First-principles data

At the r²SCAN level, ZnPd2V in P4/mmm, no. 123 shows a D(E) averaged from about 0.4 eV below to about 0.4 eV above EF of 0.648 states/eV per atom.

At the GGA-PBEsol level, neutral W_Pt (next to 9 Pt and 3 W) in Pt5W in R32, no. 155 (24-atom cell) shows a D(E) averaged from about 0.4 eV below to about 0.4 eV above EF of 0.889 states/eV per atom.

At the TPSS level, NbFe2 in Fd-3m shows a D(E) averaged from about 0.4 eV below to about 0.4 eV above EF of 1.277 states/eV per atom, a spin polarization near the Fermi level of -3.49 % and a largest local magnetic moment (spin contribution) of 1.628 μ_B.

According to r2SCAN+rVV10, neutral V_Zr in GaPdRuZr in I-4m2, no. 119 (32-atom cell) has a D(E) averaged from about 0.4 eV below to about 0.4 eV above EF of 0.397 states/eV per atom.

According to HSE, Rb substituting for K in K2HfTaO6 in Fm-3m (1 in 8) has a D(E) averaged from about 0.4 eV below to about 0.4 eV above EF of 0.402 states/eV per atom.

At the GGA-PBEsol level, Au substituting for Cu in HfCuSn in P31m (1 in 9) shows a D(E) averaged from about 0.4 eV below to about 0.4 eV above EF of 0.464 states/eV per atom.

According to LDA, Cu_Ru in pyrite-type ruthenium oxide (1 in 8) has a D(E) averaged from about 0.4 eV below to about 0.4 eV above EF of 0.588 states/eV per atom.

According to optB88-vdW, P_C (site 1 of 6) in NbHf4TiC6 in P3m1, no. 156 (1 in 24) (remark: doubtful) has a D(E) averaged from about 0.4 eV below to about 0.4 eV above EF of 0.210 states/eV per atom.

According to r²SCAN, ordered Ba0.5Ca0.5TaO3 in P4/mmm, no. 123 has a D(E) averaged from about 0.4 eV below to about 0.4 eV above EF of 0.245 states/eV per atom.

According to GGA-PBEsol, BaSi2 (barium silicide) in P6/mmm, no. 191 has a D(E) averaged from about 0.4 eV below to about 0.4 eV above EF of 0.527 states/eV per atom.

According to HSE, neutral Ti_Zn in ZnTi3N in Pm-3m, no. 221 (35-atom cell) has a D(E) averaged from about 0.4 eV below to about 0.4 eV above EF of 0.479 states/eV per atom.

At the HSE level, Cd_Zn (6-fold site) in Zn2Sc in P63/mmc, no. 194 (1 in 24) shows a D(E) averaged from about 0.4 eV below to about 0.4 eV above EF of 0.581 states/eV per atom.

According to vdW-DF3-opt2, Pd substituting for Ru in Ru2B3 in P63/mmc (25% Pd) has a D(E) averaged from about 0.4 eV below to about 0.4 eV above EF of 0.310 states/eV per atom.

At the GGA-PBEsol level, AgBa2 in P31m, no. 157 shows a D(E) averaged from about 0.4 eV below to about 0.4 eV above EF of 1.145 states/eV per atom.

At the WC level, TiPt2Cu in I4/mmm shows a D(E) averaged from about 0.4 eV below to about 0.4 eV above EF of 0.420 states/eV per atom.

At the HISS level, Ir_Rh (site 1 of 2) in Al4CoRh2 in P4/mmm, no. 123 (1 in 8) shows a D(E) averaged from about 0.4 eV below to about 0.4 eV above EF of 0.256 states/eV per atom.